Calculated properties

orthorhombic MgSiN2 [Pna21], (100) surface, atoms: as cut by r²SCAN => semilocal ionization energy 6.01 eV, semilocal electron affinity χ = E<sub>vac</sub> − E<sub>C</sub> 1.25 eV
rhodium tantalum oxide (RhTaO<sub>4</sub>) [#29] by HSEsol => E<sub>form</sub> -2.16 eV/atom
KLiMnAs₂O₆ [P2₁, monoclinic] by r2SCANh => E<sub>form</sub> -1.77 eV/atom
intermetallic Pr<sub>2</sub>NiSn<sub>6</sub> (111) [#65], nonmagnetic calculation by r²SCAN => work function Φ 3.75 eV
LiCu3HfTeS3 [R3m] by HSE06 => E<sub>form</sub> -0.89 eV/atom
MnFe3Co2Si2 [R3m] by r²SCAN => modulus of rigidity 115 GPa, E 297 GPa
BiSe2 [P-3m1], (10-12) surface by r2SCAN+rVV10 => work function Φ 5.03 eV
Tm2O2S [P-3m1] by r2SCAN+rVV10 => theoretical density 8.66 g/cc [experiment: density = 8.59 g/cm³ (X-ray)]
actinium nickel carbide (AcNiC<sub>2</sub>) [#38], (111) slab, nonmagnetic calculation by r²SCAN => specific surface energy 1.02 J m⁻²
MnFeAs [F-43m], elements: metals by r²SCAN => formation energy of the most stable exchange antisite pair 0.35 eV
hexagonal Pd<sub>2</sub>Ge by r²SCAN => E<sub>form</sub> -0.52 eV/atom
niobium molybdenum selenide (NbMoSe) [#129], (001) slab by r2SCAN+rVV10 => work function Φ 4.05 eV